Simulation summary

formula; space group; case; functional; result
ordered ZnSe0.75S0.25; P-43m, No. 215; interstitial carbon (C_{i}); the study of a defect in DD-RSH-CAM (with r2SCAN's lattice and size correction); "depth of the defect donor level below the conduction band edge (DD-RSH-CAM functional) 1.79 eV; E_A − E_VBM of the defect (DD-RSH-CAM) 2.70 eV; distance of the deepest charge transition level from the closer band edge, calculated with DD-RSH-CAM 1.45 eV"
CaMg2N2; P-3m1, No. 164; vacant nitrogen site (VN); the study of a defect in DD-RSH-CAM (with r2SCAN+rVV10's lattice and size correction); "depth of the defect donor level below the conduction band edge (DD-RSH-CAM functional) 0.05 eV; distance of the deepest charge transition level from the closer band edge, calculated with DD-RSH-CAM 1.20 eV"
Li4C3; C2/m, No. 12; interstitial carbon (C_{i}); the study of a defect in DD-RSH-CAM (with r2SCAN's lattice and size correction); "depth of the defect donor level below the conduction band edge (DD-RSH-CAM functional) 1.23 eV; E_A − E_VBM of the defect (DD-RSH-CAM) 1.69 eV; distance of the deepest charge transition level from the closer band edge, calculated with DD-RSH-CAM 0.90 eV"
BaAgSF; P4/nmm, No. 129; vacant sulfur site (VS); the study of a defect in DD-RSH-CAM (with r2SCAN's lattice and size correction); "depth of the defect donor level below the conduction band edge (DD-RSH-CAM functional) 1.85 eV; distance of the deepest charge transition level from the closer band edge, calculated with DD-RSH-CAM 1.48 eV"